DFT results

Within DFT-r2SCAN, Fe6H in C2/m is found to have a formation energy of 0.02 eV per atom.
Within DFT-r2SCAN, TiWSn2 in C2/m is found to have a formation energy of -0.14 eV per atom.
Within DFT-r2SCAN, Ga2TaO5 in Cc (no spin) is found to have a formation energy of -2.42 eV per atom.
KBC2O6 in C2 was studied in DFT-r2SCAN, where its formation energy equals -1.83 eV per atom.